First-principles data

With r2SCAN, we obtain for Pb2Sn4Te3Se3 (C2/m) a PbSn2Te3–PbSn2Se3 mixing energy (Immm endmembers as reference) of 15.42 meV per atom.

With r2SCAN, we obtain for Cs4TlF5 (I4) a D_calc of 5.301 g/cc, a mean nearest-neighbour distance of 2.783 Å, a lattice constant a of 9.287 Å, a lattice parameter c of 6.036 Å and a mean bond length between the Cs site and its 6 nearest neighbours of 3.000 Å.

Calculations on ZrSnHf2Se8 (P3m1, trigonal) with LDA yield an average electron effective mass of 0.45 m0.

With HISS, we obtain for GaZn2Ti3 (P4/mmm, tetragonal) (biaxially strained by +1.5% in the (001) plane) (remark: without LO-TO splitting) a highest Γ-point phonon frequency of 254 cm^-1.